Simulation summary

Compound	Symmetry	System	Functional	Remark	Result
Al3Sc	Pm-3m, #221	L1_2 structure, uniaxial strain normal to (110), lateral lattice fixed	RPBE	past the first instability in r2SCAN	true tensile stress σ at ε = 24% 12.7 GPa; true tensile stress σ at ε = 27% 13.1 GPa; true tensile stress σ at ε = 30% 13.4 GPa; true tensile stress σ at ε = 33% 13.7 GPa; true tensile stress σ at ε = 36% 13.7 GPa; true tensile stress σ at ε = 39% 13.6 GPa
Ru2Al3	I4/mmm, #139	Os2Al3-type, uniaxial tension along [110], other stress components relaxed	r2SCAN	past the first instability in r2SCAN	true tensile stress σ at ε = 10% 24.3 GPa; true tensile stress σ at ε = 12.5% 27.7 GPa; true tensile stress σ at ε = 15% 30.3 GPa; true tensile stress σ at ε = 17.5% 32.2 GPa; true tensile stress σ at ε = 20% 33.4 GPa; true tensile stress σ at ε = 22.5% 34.2 GPa
Mo2C	Pbcn, #60	ζ-Fe2N prototype, lattice axes ordered a < c < b, tensile loading along [010], transverse and shear stresses relaxed	PBEsol	past the first instability in r2SCAN	true tensile stress σ at ε = 42.5% 37.5 GPa
HfO2	Pca21	polar orthorhombic structure, axes b < c < a, in tension along [010], other stresses relaxed	RPBE	-	true tensile stress σ at ε = 1% 3.16 GPa; true tensile stress σ at ε = 2.5% 7.96 GPa; true tensile stress σ at ε = 5% 15.9 GPa; true tensile stress σ at ε = 7.5% 23.6 GPa; true tensile stress σ at ε = 10% 30.4 GPa; true tensile stress σ at ε = 11.2% 32.8 GPa
CoAl	Pm-3m, #221	under uniaxial strain perpendicular to (110), in-plane lattice parameters fixed	RPBE	-	true tensile stress σ at ε = 1.2% 3.81 GPa; true tensile stress σ at ε = 3% 8.95 GPa; true tensile stress σ at ε = 6% 16.1 GPa; true tensile stress σ at ε = 9% 21.7 GPa; true tensile stress σ at ε = 12% 25.8 GPa
BaZrO3	Pm-3m	cubic perovskite structure, in tension along [111], other stresses relaxed	PBEsol	past the first instability in r2SCAN	true tensile stress σ at ε = 52.5% 52.7 GPa; true tensile stress σ at ε = 55% 52.4 GPa; true tensile stress σ at ε = 57.5% 52.0 GPa
P	Cmce, #64	black-P-type (axes a < c < b), uniaxial tensile stress along [010]	rev-vdW-DF2	past the first instability in r2SCAN+rVV10	true tensile stress σ at ε = 17.5% 2.31 GPa
W	Im-3m, #229	ordered alloy with Cr substituting for 1 of 16 W atoms, uncharged W15Cr ordered cell, symmetry Pm-3m, pulled along [100] under uniaxial stress	r2SCAN	run without spin, though a magnetic state lies lower at the highest stress	true tensile stress σ at ε = 15% 31.5 GPa; true tensile stress σ at ε = 17.5% 31.1 GPa; true tensile stress σ at ε = 20% 28.5 GPa
Ge	P63/mmc	hexagonal-diamond structure, in tension along [0001], other stresses relaxed	RPBE	-	true tensile stress σ at ε = 15% 11.0 GPa; true tensile stress σ at ε = 16.4% 11.1 GPa; true tensile stress σ at ε = 17.5% 11.0 GPa; true tensile stress σ at ε = 18.8% 10.9 GPa; true tensile stress σ at ε = 20% 10.5 GPa
BAs	F-43m, #216	under uniaxial strain perpendicular to (100), in-plane lattice parameters fixed	PBEsol	-	true tensile stress σ at ε = 18% 38.9 GPa; true tensile stress σ at ε = 21% 43.0 GPa; true tensile stress σ at ε = 24% 46.2 GPa; true tensile stress σ at ε = 27% 48.2 GPa; true tensile stress σ at ε = 30% 49.3 GPa; true tensile stress σ at ε = 33% 49.6 GPa
InAs	F-43m, #216	[111] tensile test at a constant confining pressure of 8 GPa, other stresses relaxed, stress and strain measured from the hydrostatically compressed state	r2SCAN	-	true tensile stress σ at ε = 15% 15.7 GPa; true tensile stress σ at ε = 17.5% 17.4 GPa; true tensile stress σ at ε = 20% 18.6 GPa; true tensile stress σ at ε = 22.5% 19.2 GPa; true tensile stress σ at ε = 25% 19.3 GPa; true tensile stress σ at ε = 27.5% 19.0 GPa
Mo	Im-3m, #229	ordered alloy with Sn substituting for 1 of 16 Mo atoms, uncharged Mo15Sn ordered cell, symmetry Pm-3m, pulled along [100] under uniaxial stress	PBEsol	-	true tensile stress σ at ε = 15% 22.3 GPa